- Cs2InCrI5Cl (I4mm): GGA-PBEsol (remark: not the ground state; doubtful: the cell and its end members may not have kept one structure) mixing energy relative to Cs2InCrCl6 and Cs2InCrI6 in the Fm-3m structure 7.173 meV atom⁻¹
- Hf5Ga2Sb (Fmmm): N12 density of states N(E) averaged over approximately EF ± 0.4 eV 1.020 states/eV per atom
- HfTiS4 (P21), (001) surface, 12.2 Å film: GW (G0W0 from r2SCAN) computed minimum direct band gap 1.785 eV
- SrH2S2 (P-3m1), sheet, 1 layer: HSE06+D3 CBM effective mass 0.56 m_e
- MoPt5, thin film exposing the (010) face, t ≈ 12 Å, outermost Pt atoms replaced with Ir: HSE density of states N(E) averaged over approximately EF ± 0.2 eV 0.625 states/eV per atom
- ZnAlNO (Pca2_1): r²SCAN CBM effective mass 0.31 m_e
- MgAg2GeO4 (I-4): HSE computed band-gap energy 2.0 eV
- In2AlNAs2 (I-4m2): GGA-PBEsol ΔEf -0.1 eV atom⁻¹
- PdAu4In2 (Cmmm), silver substituting for indium, 1 out of 8: HSE12s density of states N(E) averaged over approximately EF ± 0.4 eV 0.295 states/eV per atom
- SnGe3Se3Te (R3m), copper substituting for tin, 1 out of 4: PET-MAD-S 1.6 (machine-learned potential) substitutional energy 0.3 eV
- L12 TiPd3 (Pm-3m), cadmium substituting for titanium, 1 out of 8: r²SCAN density of states N(E) averaged over approximately EF ± 0.4 eV 0.280 states/eV per atom
- Pd8Cd7AuBi2 (C2): HSE computed band-gap energy 0.0 eV